{"formula": "amorphous In-Zn oxide (In:Zn = 5:1)", "case": "In atom (bonded to 5 O at 2.09 to 2.24 Å), defect-free, quenched sample 7", "xc": "r2SCAN with semicore states", "remark": "such values missed their lab check, which had only other elements; a learned potential made the glass", "C_Q (e²qQ/h) of ¹¹⁵In [MHz]": -163}
{"formula": "GeSe₂ in the amorphous state", "case": "reaction Ge-Se + H2O → Ge-OH + H-Se of one molecule with one Ge-Se bond, at one 2.4 Å bond picked for a low product, with the attacked Ge bonded to 4 Se, and the leaving Se to 1 Se and 1 Ge at an angle of 108° to the bond", "xc": "rev-vdW-DF2 on r2SCAN+rVV10 geometries", "remark": "barely checked against measurements; a learned potential made the glass; probably about 0.2 eV too low, to judge by coupled cluster on molecules; a higher saddle may lie on the way", "ETS (vs. free gas + empty glass) [eV]": 0.66, "activation energy Ea from the lowest-energy pre-reaction state at the bond [eV]": 0.87}
{"formula": "clean Ta(110) surface", "case": "surface Ta atom (bonded to 10 Ta, and to 2 Cl of the adsorbate; 0.1 Å above the adsorbate-free surface's top heavy atom; one of 2 alike) beside reacted MoCl5 (split into Mo (on Ta) and 5 × Cl (on Ta)), adsorption density 0.81 nm⁻²", "xc": "PBEsol ΔSCF on r2SCAN+rVV10 geometries", "remark": "its lab check passed, but had no case like this; other products may be lower", "Ta 4f7/2 BE (vs. EF, one-point calibration to experiment) [eV]": 22.22, "XPS chemical shift of Ta 4f7/2 from the substrate component [eV]": 0.65}
{"formula": "unsupported 6-cation-layer (010) slab cleaved from ferroelectric o-ZrO₂ (Pca21)", "case": "polar axis along c, 3 H₂O adsorbed on each surface per 27 Å² cell", "xc": "r2SCAN on r2SCAN+rVV10 geometries", "remark": "the same calculation in r2SCAN+rVV10 missed its lab check; the bare film is only metastable", "integral adsorption energy per H₂O, starting from the uncovered film (negative for exothermic uptake) [eV]": -1.323}
{"formula": "one Ti adatom on the Cu(111) surface biaxially compressed by 1.5%", "xc": "RPBE", "remark": "not checked against measurements", "hopping barrier along the easiest diffusion direction [eV]": 0.004}
{"formula": "single Ag interstitial in bond-switching amorphous SiO₂ of ordinary density", "case": "average of the lowest-energy sites of the cells", "xc": "HSE06 on r2SCAN geometries", "remark": "not checked against measurements; the glass is a bond-switching model; an electronic state is unsure; inside a band", "(2+/+) level relative to the valence band maximum [eV]": -0.86}
{"formula": "isolated Bi adatom on Hf(0001) at an A step (square microfacet)", "xc": "RPBE", "remark": "the same calculation in r2SCAN+rVV10 missed its lab check on barriers; the slab's magnetism may be an artefact", "activation energy for adatom hopping on the upper terrace [eV]": 0.106, "edge-diffusion activation barrier at the lower step edge (hop mechanism) [eV]": 0.246, "Ea for step descent by hopping (initial state at the upper step edge) [eV]": 0.672, "additional step-edge barrier for hopping down, taken as descent saddle energy minus terrace saddle energy [eV]": 0.655, "downhill exchange barrier at the step, from the upper edge [eV]": 0.566, "ESB for descent by exchange (descent transition state relative to terrace transition state) [eV]": 0.550}
{"formula": "near-interface Si_Al in an a-Al₂O₃/a-SiO₂ stack", "case": "1.0 Å into the amorphous Al2O3 from interface 2, at a site bonded to 4 O, Fermi level at the VBM of amorphous Al2O3, against Si and fcc Al", "xc": "HSE06 hybrid DFT", "remark": "one site in one model; a hybrid's energy for a metal is a doubtful reference; not checked against measurements", "E^f (q = +1) [eV]": -2.14, "E^f (q = 0) [eV]": 3.70, "E^f (q = -1) [eV]": 8.81}
{"formula": "polar orthorhombic (Pca21) ZrO₂ with Be on 3.12% of the cation sites and compensating vacancies on 1.56% of the O sites", "case": "ε = +2% (biaxial), (001) film, Zr₃₁BeO₆₃ SQS supercell, uniform P reversal along the tetragonal-mediated path", "xc": "r2SCAN+rVV10", "remark": "not checked against measurements; the tetragonal structure is distorted", "E_reversed − E_initial (dopants fixed in place) [meV per formula unit]": 2.9, "spontaneous polarisation along c, taken as half the switched charge [μC/cm²]": 40.5}
{"formula": "Zn-O bond-breaking reaction between HF and Zn(OH)(H₂O)₂-OGa(OH)₂(H₂O) in water (model cluster for oxides of In, Ga, Zn or Sn, including IGZO and ITO)", "case": "microsolvated by 3 extra waters, 1 mol/L etchant, metal binds the entering ligand first", "xc": "PBE0-D3(BJ)/SMD//B3LYP-D4", "remark": "this method missed its lab check; the change with temperature is unreliable; the metal has fewer neighbors than in many solids, so may react far more easily than its film; the metal may hold too few waters; ωB97M-V's barriers on metals are below measured ones; forms with a further bridge, which can be much lower, were left out", "log10 k (Eyring, per bond, k in s⁻¹, 80 °C, 1 M etchant)": 8.0}
{"formula": "monoclinic HfO2", "sg": "P21/c", "case": "Zr on Hf's site next to interstitial Cu, charge +1, atom: O with 1 Cu at 1.97 Å, 2 Hf at 2.14 to 2.16 Å and 1 Zr at 2.15 Å, 2.0 Å from the defect", "xc": "r2SCAN ΔSCF", "remark": "such values missed their lab check", "O 1s core-level shift relative to the same site in the perfect crystal [eV]": 0.59, "O 1s core-level binding energy shift relative to the average over O sites in the perfect crystal [eV]": 0.34, "initial-state term of ΔEB(O 1s) (defective minus perfect crystal, same site) [eV]": 0.78, "ΔEB(O 1s) due to final-state effects (vs. the same site in the pristine host) [eV]": -0.19}
{"formula": "clean Rh(111) surface", "case": "band of the C-H stretch of CH3 bonded to two Rh (the higher in wavenumber of 2 such; one mode per cell) at the reacting site after the step OMe* → O* + CH3* (earlier: OMe is adsorbed alone), simulation cell of 1.0 nm²", "xc": "r2SCAN+rVV10", "remark": "not checked against measurements; the product may have lower forms", "infrared intensity I⊥ (per cell, field perpendicular to the surface plane) [km/mol]": 0.7}
{"formula": "gaseous butanol (BuOH)", "case": "C atom (bonded to 3 H and C), single molecule in vacuum", "xc": "CCSD(T) with a fixed core hole on r2SCAN+rVV10 geometries", "C 1s chemical shift referenced to the carbon atom bonded to 4 H in the free CH₄ molecule [eV]": -0.41}
{"formula": "oxygen vacancy (V_O) close to the interface of indium-terminated InAs(001) with Al₂O₃", "case": "3.2 Å into the amorphous Al2O3 from interface 2, the lower cation-terminated (001) face of InAs against Al2O3, at a site bonded to 3 Al", "xc": "HISS", "remark": "one site in one model; one charge is only metastable; a nearby site is lower; a lower state of another sort isn't counted; the same calculation in HSE06 missed its lab check", "Fermi level position above the InAs VBM where the stable charge state changes between +1 and 0 [eV]": 1.02}
{"formula": "wurtzite aluminium nitride", "case": "B–C complex (B_Al–C_N), charge +2, spin 1/2, about Cs symmetry, nucleus: Al with 4 N at 1.88 to 1.93 Å, 4.97 Å from the atom with the most spin, mean of 2 alike", "xc": "r2SCAN on HSE06 geometries", "remark": "the isotropic part lacks core polarization", "²⁷Al isotropic hyperfine coupling constant [MHz]": 5.03, "axial part b of the aluminum-27 hyperfine interaction (A∥ = A_iso + 2b) [MHz]": 0.61}
{"formula": "Cl_O defect in melt-quenched amorphous InGaZnO₄ (quench rate: 3 K/ps)", "case": "O site, original bond lengths 1.87 Å (Ga), 2.06 Å (Zn), 2.12 Å (In)", "xc": "HISS", "remark": "a learned potential made the glass; not checked against measurements; one site in one model", "Fermi level, counted upwards from the conduction band minimum, at which the ion takes two electrons and parts into a neutral O vacancy and a distant ion (charge +1) [eV]": 0.43}
{"formula": "O vacancy with added NH near the interface of SiO2 on the polar faces of 4H-SiC (model 3)", "case": "0.8 Å from interface 1 on the amorphous SiO₂ side, Si-face (0001) 4H-SiC/SiO₂ interface", "xc": "r2SCAN meta-GGA", "remark": "one site in one model; one charge is only metastable; the passivant doesn't stay bonded at the defect; its rebonding leaves an atom further out short of a bond; the same calculation in HSE06 missed its lab check", "thermodynamic transition level ε(+1/0) relative to the 4H-SiC valence band maximum [eV]": -1.06, "thermodynamic transition level ε(0/-1) relative to the 4H-SiC valence band maximum [eV]": 3.19, "thermodynamic transition level ε(-1/-2) relative to the 4H-SiC valence band maximum [eV]": 2.76}
{"formula": "decomposition of surface-bound CHC(O)CHC(O)O to surface-bound CC(O)CHC(O)O and hydrogen adatom on Pt(111)", "xc": "harmonic transition-state theory on RPBE//rev-vdW-DF2", "log10 of the rate constant of the forward reaction in s⁻¹ at 200 °C": 4.3, "log10 of the rate constant of the forward reaction in s⁻¹ at 300 °C": 5.8, "log10 of the rate constant of the forward reaction in s⁻¹ at 400 °C": 6.9, "log10 of the reverse rate constant in s⁻¹ at 300 °C, per site at unit coverages": 5.3}
{"formula": "amorphous Ga-Zn oxide (Ga:Zn = 5:1)", "case": "Ga atom (bonded to 5 O; to 4 O without the defect; 3.58 Å from the defect) at an O vacancy (charge +2; the missing O was bonded to 3 Ga; nearest metals Ga at 2.0 Å, Ga at 2.1 Å, Ga at 2.7 Å, Ga at 2.9 Å and Ga at 3.3 Å)", "xc": "LAK on r2SCAN geometries", "remark": "such values missed their lab check; a learned potential made the glass; includes a lasting rearrangement of the glass", "C_Q(⁷¹Ga) [MHz]": -13.0}
{"formula": "a-In–Ga–Zn–O with cation ratio In:Ga:Zn = 5:1:3", "case": "O atom (bonded to 2 In, 1 Ga and 1 Zn at 1.88 to 2.26 Å), defect-free quenched configuration #5", "xc": "LAK on r2SCAN geometries", "remark": "such values missed their lab check; a learned potential made the glass", "C_Q (e²qQ/h) of ¹⁷O [MHz]": 3.25}
{"formula": "near-interface Sn_Ga in an a-HfO₂/a-InGaZnO₄ stack", "case": "2.9 Å into the amorphous InGaZnO4 from interface 1, at a site bonded to 4 O, Fermi level at the VBM of amorphous InGaZnO4, against grey Sn and α-Ga", "xc": "r2SCAN meta-GGA", "remark": "one site in one model; not checked against measurements", "E^f (q = +1) [eV]": -0.86}
{"formula": "Ga dangling bond back-bonded to three N atoms near the interface of SiO₂ on the polar faces of GaN", "case": "0.7 Å into the GaN from interface 1, the Ga face, (0001), of GaN against SiO2, total charge 0, reaction: Ga• + HCl → Ga-Cl + H", "xc": "RPBE", "remark": "one path at one site in one model; the released atom ends up bonded, not free; an end point may not be fully relaxed; more than one step, with one saddle converged; not checked against measurements", "saddle-point energy relative to the neutral dangling bond and HCl at infinite separation [eV]": 2.11}
{"formula": "4H-carborundum", "case": "Al–P complex (Al_Si–P_Si), 4H polytype, charge 0, on the Si site with 4 C at 1.88 to 1.89 Å, atom: Al with 4 C at 1.96 to 2.01 Å, part of the defect", "xc": "r2SCAN meta-GGA", "ground-state Bader charge of Al [e]": 2.30}
{"formula": "aq. H₂SO₅ oxidation of SiH(GeH₃)(OH)-GeH₃ (Si-Ge bond, SiGe cluster model)", "case": "nonconcerted oxidation, 3 additional explicit H₂O, 1 M preformed etchant complex", "xc": "B3LYP-D4/C-PCM", "remark": "this method missed its lab check; ωB97M-V's barriers for Ge and SiGe are far above those from measured etch rates", "Gibbs free energy increase at 25 °C between the two points that define the ωB97M-V barrier [kJ mol⁻¹]": 68.3}
{"formula": "diamond cubic elemental silicon", "sg": "Fd3̄m, #227", "case": "Pt–Li complex (Pt_Si–Liᵢ), charge -1, spin 1, about Cs symmetry, nucleus: Si with 4 Si at 2.36 Å, 5.96 Å from the atom with the most spin, mean of 4 alike", "xc": "HSE06 hybrid DFT", "remark": "the ground state is unsure; sensitive to the k-mesh", "Voronoi spin population of the atom [electrons]": 0.030, "atomic s spin population ρs (PAW sphere) [electrons]": 0.004, "local p-channel spin population (PAW-sphere projection) [electrons]": 0.011, "d-orbital spin population in the atom's PAW sphere [electrons]": 0.001}
{"formula": "Si–H bond scission by F⁻(aq) in the silicon model cluster SiH(SiH₃)F–H", "case": "associative pathway, 3 additional explicit waters, etchant concentration 1 mol/L", "xc": "ωB97M-V/SMD//B3LYP-D4", "remark": "this method missed its lab check; no saddle was found, so a constrained structure stands in for it", "electronic energy of TS1 (Si–F bond formation) relative to the isolated reactants [kJ mol⁻¹]": -23.7}
{"formula": "an extra Na atom in amorphous HfSiO4", "case": "charge +1, Fermi level at mid-gap, mean over cells' lowest sites", "xc": "r2SCAN+rVV10 on r2SCAN geometries", "remark": "not checked against measurements; a learned potential made the glass; the glass settled further in some cells", "E_sol vs. bulk Na [eV]": -2.84, "solution energy relative to a free sodium atom [eV]": -3.98}
{"formula": "vapor-phase conversion of MoCl₄ into MoH(SH)Cl₄ via H₂S oxidative addition", "xc": "ωB97X-D3(BJ)", "S(TS) − S(separated reactants) at 298 K and 1 bar on the singlet spin surface [J/(mol K)]": -161.2, "vibrational zero-point component of Δ‡H on the singlet PES referenced to the separated reactants [kJ mol⁻¹]": 6.7}
{"formula": "Ga₂O₃ in the amorphous state", "case": "O atom (bonded to 3 Ga; 2.99 Å from the defect) at interstitial H (charge -1; as a hydroxyl; nearest metals Ga at 2.4 Å, Ga at 2.6 Å, Ga at 2.6 Å, Ga at 2.7 Å and Ga at 2.8 Å)", "xc": "r2SCAN meta-GGA", "remark": "such values missed their lab check; a learned potential made the glass; metals trap two of the electrons; includes a lasting rearrangement of the glass", "C_Q (e²qQ/h) of ¹⁷O [MHz]": 5.72, "EFG asymmetry parameter η": 0.42}
{"formula": "alpha-quartz SiO2", "sg": "P3221", "case": "N on O's site next to Zr on Si's site, in its lowest form at each charge", "xc": "HSE06 hybrid DFT", "remark": "the pair may not be bound; not checked against measurements", "defect relaxation volume for q = 0 [Å³]": 27.0}
{"formula": "hydroxylated anatase TiO₂ (001) facet with 4.7 singly coordinated OH groups per nm²", "case": "surface O atom (bonded to H and Ti, and to Ti of the adsorbate; 0.3 Å above the adsorbate-free surface's top heavy atom) beside the adsorbed product of the step O-H* + TiBr4 → O-TiBr3* + HBr, adsorption density 0.78 nm⁻²", "xc": "r2SCAN on r2SCAN+rVV10 geometries", "remark": "the real surface's full reconstruction is left out; the product may have lower forms", "ground-state Bader charge of O [e]": -1.26, "Q_Bader of O (final state, incl. core-hole charge) [e]": -0.83}
{"formula": "a-In–Ga–Zn–O with cation ratio In:Ga:Zn = 5:1:6", "case": "In atom (bonded to 6 O; 3.34 Å from the defect) at two interstitial H from a split H2 (charge 0; as one H on metal and a hydroxyl; the metals nearest to either H are Zn at 1.7 Å, Zn at 1.8 Å, In at 2.7 Å, Zn at 2.7 Å and Zn at 2.7 Å)", "xc": "HSE06 on r2SCAN geometries", "remark": "such values missed their lab check, which had only other elements; a learned potential made the glass", "C_Q (e²qQ/h) of ¹¹⁵In [MHz]": 162}